At the r²SCAN level, BiRhTe [P213, No. 198] (under 3 GPa pressure) (remark: doubtful: the gap is so narrow that the bands may be inverted) shows a CBM effective mass of 0.96 m_0. According to HSE06, Al3InSTe5 [Cm, No. 8] (under 1.5 GPa pressure) has a calculated energy band gap of 1.18 eV.